Compound; Space group; System; Theory; Result
Zr3HfN2; P-3m1, no. 164; neutral vacancy on the hafnium sublattice (VHf), 36-atom cell; PBEsol; mean density of states in a window of roughly ±0.4 eV centred on EF 0.749 states/eV per atom
CoFe5Mn2; I4mm, no. 107; -; PBEsol+DMFT; "largest persistent d-electron local moment in the paramagnet 2.164 μ_B; max. d-shell μ_inst 2.789 μ_B"